{"formula": "tetragonal B₂Te₅ (100)", "sg": "I4/m, no. 87", "case": "t_film = 11.5 Å", "xc": "DFT-PBEsol", "CBM depth below vacuum [eV]": 4.33}
{"formula": "rhombohedral Zr₂IrAuSn₂ (112̄0)", "sg": "R3m, no. 160", "case": "t_film = 4.5 Å", "xc": "r2SCAN+D3(BJ)-ATM", "CBM depth below vacuum [eV]": 3.91}
{"formula": "orthorhombic Cu₂ClI (010)", "sg": "Pmc2₁, no. 26", "case": "t_film = 21.0 Å", "xc": "PBE+D3(BJ)", "CBM depth below vacuum [eV]": 3.54}
{"formula": "Ge₂SSe", "case": "isolated sheet", "xc": "PBE0@PBE", "CBM depth below vacuum [eV]": 2.71}